Calculated properties

Q: What does optB86b-vdW give for Rh3Co2 (space group R-3m)?
A: The magnetization M is 0.72 μ_B/atom.

Task: estimate the DFT-HSE06 result for Cu2PtNiAl4 (space group Imma) (remark: doubtful: it includes the strain energy of another functional's geometry).
Answer: formation enthalpy -0.61 eV atom⁻¹

Q: What does DFT-PBEsol give for KZnInCl6 (space group P312)?
A: The formation enthalpy is -1.39 eV atom⁻¹.

Q: What does DFT-r2SCAN give for MoFe4Au (space group F-43m) (remark: doubtful)?
A: The density of states within about 0.2 eV of the Fermi energy is 0.734 states/eV per atom, the electron spin polarization in an energy window around EF is -24.05 % and the largest atomic spin magnetic moment is 2.541 μ_B.

Q: What does PET-MAD-S 1.6 (machine-learned potential) give for Sc3TiPd4 (space group I4/mmm) (+1% biaxial strain in the (001) plane)?
A: The V/N is 17.4 Å3/atom.

Task: estimate the DFT-HSE06 result for CaZrSeO6 (space group P312) (on the lattice of CaZrTeO6).
Answer: calculated VBM–CBM gap 3.56 eV

Q: What does DFT-r2SCAN give for Ga5N2PAs2 (space group R3m)?
A: The density of states within about 0.2 eV of the Fermi energy is 0.052 states/eV per atom.

Task: estimate the DFT-HSE06 result for WAl5 (space group R32).
Answer: formation enthalpy -0.17 eV atom⁻¹

Q: What does PBEsol+D3(BJ) give for C3H6N10O3 (space group P1) (at 8 GPa)?
A: The hole effective mass mh* harmonically averaged over directions is 1.765 m0.

Q: What does SevenNet-0 (machine-learned potential) give for SrMg2Ti2O7 (space group P1) (Cm order with 67% unlike pairs)?
A: The energy per atom referenced to the Imm2 atomic arrangement is 103.7 meV/atom.

Q: What does DFT-r2SCAN give for Na2MnS2 (space group Ibam) (on the lattice of Na2CoS2)?
A: The Voigt–Reuss–Hill shear modulus is 16.66 GPa, the modulus of elasticity (Hill average) is 44.72 GPa, the largest atomic spin magnetic moment is 4.258 μ_B, the Voigt-Reuss-Hill Poisson ratio ν_VRH is 0.342, the vL (polycrystal) is 5.075 km/s and the polycrystalline transverse sound velocity is 2.485 km/s.

Q: What does WC give for Li2PbGeS3Se (space group Cmm2) (Cm order with 44% unlike pairs) (remark: doubtful: it includes the strain energy of another functional's geometry)?
A: The formation enthalpy is -0.88 eV atom⁻¹.